{"formula": "hexagonal ScAgGa", "sg": "P63/mmc", "case": "hafnium substitutional on scandium (Hf_Sc), 1 in every 12 substituted", "xc": "HSE06", "density of states within about 0.4 eV of the Fermi level [states/eV per atom]": 0.436}
{"formula": "cubic La2ZnGe", "sg": "Fm-3m", "xc": "PBEsol", "density of states within about 0.4 eV of the Fermi level [states/eV per atom]": 0.724}
{"formula": "HfZr2Rh2NiAl3", "sg": "Cm", "case": "neutral Rh vacancy, 27-atom cell", "xc": "PBEsol", "density of states within about 0.4 eV of the Fermi level [states/eV per atom]": 0.592}
{"formula": "monoclinic Hf6NbC4N3", "sg": "Cm", "xc": "SG4", "density of states within about 0.4 eV of the Fermi level [states/eV per atom]": 0.213}
{"formula": "tetragonal Pd12Zn3Bi", "sg": "P4/mmm", "case": "copper substitutional on zinc (Cu_Zn) (site 2 of 2), 1 in every 6 substituted", "xc": "AM05", "density of states within about 0.4 eV of the Fermi level [states/eV per atom]": 0.786}
{"formula": "tetragonal MgY3Ag4", "sg": "P4/mmm", "case": "copper substitutional on silver (Cu_Ag), 1 in every 16 substituted", "xc": "PBEsol", "density of states within about 0.4 eV of the Fermi level [states/eV per atom]": 0.737}
{"formula": "Sc4Hf3TaN8", "sg": "R-3m", "case": "Mo substituting for Hf, 1 in 6", "xc": "HSEsol", "density of states within about 0.4 eV of the Fermi level [states/eV per atom]": 0.212}
{"formula": "orthorhombic CuNiIrS4", "sg": "Imma", "case": "aluminum substitutional on iridium (Al_Ir), 1 in every 4 substituted", "xc": "r2SCAN", "density of states within about 0.4 eV of the Fermi level [states/eV per atom]": 0.422}